Computed values

| crystal | space group | system | theory | remark | phonon frequency (below which 50% of the heat is carried) [THz] | phonon mean free path (below which 50% of the heat is carried) [nm] |
|---|---|---|---|---|---|---|
| monoclinic HfO2 | P21/c | As on O's site, threefold O site, charge +1, As relaxed off the site, like an interstitial beside a vacancy, no free-carrier scattering, 1e20 defects/cm³, 300 K, relaxation-time approximation | HSE06 (partly with r²SCAN force constants) + T-matrix and Boltzmann transport | the same calculation in r2SCAN missed its lab check on dopants that give free carriers; the defect's scattering is probably a little low; the host's anharmonic force constants fit less well than usual | 2.2 | 27 |
| ZnInGaO4 | R3m | Sr on Zn's site, ordered model, neutral, 1e20 defects/cm³, 300 K, relaxation-time approximation | HSE06 (partly with r²SCAN force constants) + T-matrix and Boltzmann transport | the same calculation in r2SCAN missed its lab check; the real, disordered material conducts heat much less well | 1.5 | 110 |
| cubic InP | F-43m | C_In, charge -1, C relaxed off the site, no free-carrier scattering, 1e20 defects/cm³, 300 K, relaxation-time approximation | HSE06 (partly with r²SCAN force constants) + T-matrix and Boltzmann transport | the same calculation in r2SCAN missed its lab check on dopants that give free carriers; the defect's scattering is probably a little low; rough, as its electronic state depends on the k-points | 0.90 | 710 |
| zinc-blende BN | - | La_B, charge +2, no free-carrier scattering, 1e20 defects/cm³, 300 K, relaxation-time approximation | r²SCAN + T-matrix and Boltzmann transport | this method missed its lab check on dopants that give free carriers; the defect's scattering is probably a little low | 12 | 80 |
| wurtzite InN | - | W_In, charge +3, no free-carrier scattering, 1e20 defects/cm³, 300 K, relaxation-time approximation | r²SCAN + T-matrix and Boltzmann transport | this method missed its lab check on dopants that give free carriers; the defect's scattering is probably a little low | 1.5 | 460 |
| c-In2O3 | - | Si_O, charge +4, Si relaxed off the site, like an interstitial beside a vacancy, no free-carrier scattering, 1e20 defects/cm³, 300 K, relaxation-time approximation | HSE06 (partly with r²SCAN force constants) + T-matrix and Boltzmann transport | the same calculation in r2SCAN missed its lab check on dopants that give free carriers; the defect's scattering is probably a little low | 1.2 | 96 |
| zinc-blende AlP | - | La_Al, neutral, 1e20 defects/cm³, 300 K, relaxation-time approximation | HSE06 (partly with r²SCAN force constants) + T-matrix and Boltzmann transport | the same calculation in r2SCAN missed its lab check; from a small supercell, whose images affect the defect strongly | 4.2 | 69 |
| zinc-blende ZnSe | - | H_Se, charge +1, H relaxed off the site, no free-carrier scattering, 1e20 defects/cm³, 300 K, relaxation-time approximation | r²SCAN + T-matrix and Boltzmann transport | this method missed its lab check on dopants that give free carriers; the defect's scattering is probably a little low | 1.1 | 110 |
| β-Ga2O3 | C2/m | Br_O, threefold (two octahedral Ga neighbors) O site, charge +1, no free-carrier scattering, 1e20 defects/cm³, 300 K, relaxation-time approximation | r²SCAN + T-matrix and Boltzmann transport | this method missed its lab check on dopants that give free carriers; the defect's scattering is probably a little low | 2.0 | 78 |
| rutile SnO2 | - | Se_O, neutral, Se relaxed off the site, 1e20 defects/cm³, 300 K, relaxation-time approximation | HSE06 (partly with r²SCAN force constants) + T-matrix and Boltzmann transport | the same calculation in r2SCAN missed its lab check | 2.5 | 80 |
| β-Si3N4 | P63/m | interstitial Pt, neutral, 1e20 defects/cm³, 300 K, relaxation-time approximation | HSE06 (partly with r²SCAN force constants) + T-matrix and Boltzmann transport | the same calculation in r2SCAN missed its lab check; may not be converged in the phonon mesh; the change in the bonds probably reaches beyond the atoms calculated; this method makes the pure crystal's conductivity far too high | 5.5 | 120 |
| AlSb | F-43m | H on Sb's site, neutral, H relaxed off the site, like an interstitial beside a vacancy, 1e20 defects/cm³, 300 K, relaxation-time approximation | r²SCAN + T-matrix and Boltzmann transport | this method missed its lab check; rough, as an atom is too loosely held to be harmonic | 0.88 | 150 |
| cubic BAs | - | Ti_i, charge +1, 3 unpaired electrons, no free-carrier scattering, 1e20 defects/cm³, 300 K, relaxation-time approximation | r²SCAN + T-matrix and Boltzmann transport | this method missed its lab check on dopants that give free carriers; leaves out scattering by the defect's spin or reorientation | 2.1 | 750 |
| GaSb-I | - | Mg_i, charge +2, no free-carrier scattering, 1e20 defects/cm³, 300 K, relaxation-time approximation | PBEsol (partly with r²SCAN force constants) + T-matrix and Boltzmann transport | the same calculation in r2SCAN missed its lab check on dopants that give free carriers; the defect's scattering is probably a little low; the host's gap nearly or wholly closes in this functional | 1.1 | 520 |
| wurtzite GaN | P63mc | Nb on Ga's site, charge +1, 1 unpaired electron, no free-carrier scattering, 1e20 defects/cm³, 300 K, relaxation-time approximation | PBEsol (partly with r²SCAN force constants) + T-matrix and Boltzmann transport | the same calculation in r2SCAN missed its lab check on dopants that give free carriers; the defect's scattering is probably a little low; leaves out scattering by the defect's spin or reorientation; from a small supercell, whose images affect the defect strongly; sensitive to a small gap between the defect's levels | 3.2 | 190 |
| ZB InAs | - | Co_In, charge -1, 3 unpaired electrons, no free-carrier scattering, 1e20 defects/cm³, 300 K, relaxation-time approximation | r²SCAN + T-matrix and Boltzmann transport | this method missed its lab check on dopants that give free carriers; the defect's scattering is probably a little low; leaves out scattering by the defect's spin or reorientation; the host's gap nearly or wholly closes in this functional | 1.0 | 390 |
| cubic BP | - | La_B, charge +1, 1 unpaired electron, La relaxed off the site, no free-carrier scattering, 1e20 defects/cm³, 300 K, relaxation-time approximation | HSE06 (partly with r²SCAN force constants) + T-matrix and Boltzmann transport | the same calculation in r2SCAN missed its lab check on dopants that give free carriers; leaves out scattering by the defect's spin or reorientation; rough, as its electronic state depends on the k-points | 6.6 | 56 |
| zinc-blende GeSi | F-43m | Ag_Ge, ordered model, charge -1, no free-carrier scattering, 1e20 defects/cm³, 300 K, relaxation-time approximation | r²SCAN + T-matrix and Boltzmann transport | this method missed its lab check on dopants that give free carriers; rough, as its electronic state depends on the k-points; the real, disordered material conducts heat much less well; sensitive to a small gap between the defect's levels | 1.4 | 160 |
| diamond-cubic Ge | Fd-3m | Nb_Ge, charge +1, Nb relaxed off the site, like an interstitial beside a vacancy, no free-carrier scattering, 1e20 defects/cm³, 300 K, relaxation-time approximation | PBEsol (partly with r²SCAN force constants) + T-matrix and Boltzmann transport | the same calculation in r2SCAN missed its lab check on dopants that give free carriers; rough, as its electronic state depends on the k-points; the host's gap nearly or wholly closes in this functional; rough, as an atom is too loosely held to be harmonic; the force constants are rough; sensitive to a small gap between the defect's levels | 0.57 | 1300 |
| monoclinic ZrO2 | P21/c | Si_Zr, neutral, Si relaxed off the site, 1e20 defects/cm³, 300 K, relaxation-time approximation | PBEsol (partly with r²SCAN force constants) + T-matrix and Boltzmann transport | the same calculation in r2SCAN missed its lab check; the host's anharmonic force constants fit less well than usual | 2.6 | 21 |